amorphous In-Ga-Zn oxide (In:Ga:Zn = 1:1:2), O atom (bonded to 4 Zn; 2.79 Å from the defect) at an O vacancy holding one H (charge -1; as H on metal; the missing O was bonded to 1 In, 1 Ga and 2 Zn; nearest metals In at 1.7 Å, In at 2.1 Å, Zn at 2.2 Å, Ga at 2.7 Å and Zn at 3.2 Å) by r²SCAN (remark: not checked against measurements; a learned potential made the glass; metals trap two of the electrons, and in HSE06 such forms are almost never as stable as charge +1; includes a lasting rearrangement of the glass; without the cell's charged background, about 0.2 eV higher per unit of positive charge; with the core hole its sign may differ) → initial-state O 1s binding-energy shift (relative to its element's mean in the defect-free film) 0.05 eV, initial-state O 1s binding-energy shift (relative to the same atom without the defect) -0.21 eV